Calculated properties

compound & symmetry & case & functional & calculated band gap Eg [eV] \\
\hline
La4PdAg3 & Pmm2 & +1.5% biaxial strain in the (001) plane & vdW-DF2 & 0.0 \\